Computed values

[DFT (r2SCAN)] InSc4AlN6 in C2/m, #12: crystal density = 5.027 g cm⁻³, nearest-neighbor distance averaged over all atoms = 2.172 Å, lattice constant a = 5.496 Å, b-axis lattice constant = 9.429 Å, c lattice constant = 5.488 Å, conventional unit-cell parameter β = 109.5 deg
[DFT (PBE)] Li2BiSbF12 in P-1: crystal density = 4.088 g cm⁻³, nearest-neighbor distance averaged over all atoms = 1.988 Å, b-axis lattice constant = 5.590 Å, Sb-site bond length averaged over the 6 nearest neighbours = 1.921 Å
[DFT (PBEsol)] Sn3Sb4 in P63/m, #176, at 3 GPa: crystal density = 7.907 g cm⁻³, nearest-neighbor distance averaged over all atoms = 3.158 Å, shortest Sn–neighbor distance in the first coordination shell = 3.147 Å, longest Sn–neighbour distance in the first coordination sphere = 3.267 Å, volume change = -9.780 %
[DFT (PBE)] Hf2BiNaO6 in P4mm, #99: crystal density = 7.954 g cm⁻³, nearest-neighbor distance averaged over all atoms = 2.115 Å, lattice constant a = 5.828 Å, c lattice constant = 4.210 Å
[DFT (PBE)] TiCuS2 in P-3m1, #164: crystal density = 4.747 g cm⁻³, nearest-neighbor distance averaged over all atoms = 2.485 Å, lattice constant a = 3.468 Å, c lattice constant = 5.894 Å, Ti-site bond length averaged over the 6 nearest neighbours = 2.484 Å
[DFT (PBEsol)] CuNa2CsS2 in P4mm, #99: crystal density = 3.070 g cm⁻³, nearest-neighbor distance averaged over all atoms = 2.565 Å, lattice constant a = 4.902 Å, c lattice constant = 6.901 Å, average distance from the S site to its first coordination shell = 2.559 Å
[DFT (PBE)] rock-salt hafnium mononitride in Fm-3m, #225: crystal density = 13.59 g cm⁻³, lattice constant a = 4.549 Å [experiment: density = 13.94 g/cm³ (cubic, theoretical density), a = 4.524 Å (B1 (NaCl))]
[DFT (PBE)] BiAgO2 in C2/c, #15: crystal density = 8.805 g cm⁻³, nearest-neighbor distance averaged over all atoms = 2.240 Å, lattice constant a = 6.953 Å, b-axis lattice constant = 6.796 Å, c lattice constant = 6.110 Å, conventional unit-cell parameter β = 114.3 deg
[DFT (PBE)] β-copper(II) pyroarsenate: crystal density = 4.403 g cm⁻³, nearest-neighbor distance averaged over all atoms = 1.754 Å, lattice constant a = 7.575 Å, b-axis lattice constant = 8.363 Å, c lattice constant = 5.038 Å, conventional unit-cell parameter β = 113.2 deg [experiment: Cu2As2O7 (monoclinic): density = 4.67 g/cm³]
[PBE+D3(BJ)] Zn2PI in P3m1, #156: crystal density = 4.748 g cm⁻³, nearest-neighbor distance averaged over all atoms = 2.407 Å, lattice constant a = 4.041 Å, c lattice constant = 7.136 Å, average distance from the Zn site to its first coordination shell = 2.317 Å
[DFT (PBEsol)] Al3Mn2Y in P6/mmm, #191: crystal density = 4.611 g cm⁻³, nearest-neighbor distance averaged over all atoms = 2.631 Å, lattice constant a = 9.129 Å, c lattice constant = 4.187 Å, Mn-site bond length averaged over the 6 nearest neighbours = 2.540 Å
[DFT (PBE)] In2AlAsSb2 in P3m1: crystal density = 4.974 g cm⁻³, nearest-neighbor distance averaged over all atoms = 2.673 Å, lattice constant a = 4.494 Å, c lattice constant = 10.97 Å, Al-site bond length averaged over the 4 nearest neighbours = 2.669 Å
[DFT (PBEsol)] MnCoFe2 in P4/mmm, #123: crystal density = 8.649 g cm⁻³, nearest-neighbor distance averaged over all atoms = 2.412 Å, lattice constant a = 2.769 Å, c lattice constant = 5.647 Å, Mn-site bond length averaged over the 14 nearest neighbours = 2.572 Å
[DFT (PBEsol)] TaCoSn2O6 in Fm-3m, #225: crystal density = 8.206 g cm⁻³, nearest-neighbor distance averaged over all atoms = 2.069 Å, lattice constant a = 7.742 Å, Co-site bond length averaged over the 6 nearest neighbours = 1.890 Å
[DFT (PBEsol)] rock-salt zirconium mononitride in Fm-3m, #225: crystal density = 7.398 g cm⁻³, nearest-neighbor distance averaged over all atoms = 2.277 Å, lattice constant a = 4.555 Å, shortest interatomic distance involving Zr = 2.277 Å [experiment: density = 7.09 g/cm³ (cubic, 298 K), a = 4.567 Å (NaCl type)]
[PBE+D3(BJ)] H4CaMgO4 in C2/m: crystal density = 2.372 g cm⁻³, nearest-neighbor distance averaged over all atoms = 1.222 Å, lattice constant a = 10.98 Å, b-axis lattice constant = 3.355 Å, c lattice constant = 5.876 Å, conventional unit-cell parameter β = 121.1 deg
[DFT (PBE)] ordered Cd0.75Mg0.25Se0.5Te0.5 in P3m1, #156: crystal density = 4.982 g cm⁻³, nearest-neighbor distance averaged over all atoms = 2.728 Å, lattice constant a = 4.502 Å, c lattice constant = 14.71 Å, Mg-site bond length averaged over the 4 nearest neighbours = 2.789 Å
[DFT (PBE)] Hf2Ti2MoN5 in R3m: crystal density = 9.730 g cm⁻³, nearest-neighbor distance averaged over all atoms = 2.182 Å, lattice constant a = 3.104 Å, c lattice constant = 37.97 Å, Mo-site bond length averaged over the 6 nearest neighbours = 2.203 Å
[DFT (PBE)] GaAlN2 in P3m1: crystal density = 4.623 g cm⁻³, nearest-neighbor distance averaged over all atoms = 1.922 Å, lattice constant a = 3.172 Å, c lattice constant = 5.143 Å, N-site bond length averaged over the 4 nearest neighbours = 1.938 Å
[DFT (PBE)] AlTlPAs in Pmm2, #25: crystal density = 5.434 g cm⁻³, nearest-neighbor distance averaged over all atoms = 2.494 Å, lattice constant a = 4.142 Å, b-axis lattice constant = 4.189 Å, c lattice constant = 5.940 Å, Al-site bond length averaged over the 4 nearest neighbours = 2.459 Å
[DFT (LDA)] Ge3ZrHf2O9 in P4/mmm, #123: crystal density = 6.803 g cm⁻³, nearest-neighbor distance averaged over all atoms = 2.182 Å, lattice constant a = 4.039 Å, c lattice constant = 12.12 Å, Ge-site bond length averaged over the 12 nearest neighbours = 2.856 Å
[DFT (PBEsol)] magnesium sulphide in P63mc, #186: crystal density = 2.077 g cm⁻³, nearest-neighbor distance averaged over all atoms = 2.445 Å, lattice constant a = 3.997 Å, c lattice constant = 65.14 Å, Mg-site bond length averaged over the 4 nearest neighbours = 2.446 Å [experiment: MgS (NaCl type, Fm-3m): density = 2.66 g/cm³]
[DFT (r2SCAN)] ordered TaVGe0.5Si3.5 in Imm2, #44: crystal density = 7.317 g cm⁻³, nearest-neighbor distance averaged over all atoms = 2.624 Å, lattice constant a = 4.555 Å, b-axis lattice constant = 4.558 Å, c lattice constant = 16.03 Å, V-site bond length averaged over the 10 nearest neighbours = 2.643 Å
[DFT (LDA)] AuBe5-type Ni5Hf: crystal density = 11.33 g cm⁻³, nearest-neighbor distance averaged over all atoms = 2.425 Å, lattice constant a = 6.516 Å, Hf-site bond length averaged over the 16 nearest neighbours = 2.733 Å [experiment: a = 6.69 Å (fcc)]